First-principles data

Ni5V4 (space group I4/mmm), Co_Ni (next to 8 Ni and 4 V), substituted fraction x = 1/15 by DFT (r2SCAN) => lattice parameter a 7.860 Å, cell length c 3.354 Å, ⟨d⟩ from the doped site to its 12 NNs 2.493 Å, relative change in volume per atom -0.125 %
PdPtSi (space group Pnma), Pd_Pt (q = 0), vs. pure elements, 24 atoms/cell by hybrid DFT (HSE06) (remark: doubtful: it includes the strain energy of another functional's geometry) => formation energy E_f 0.1 eV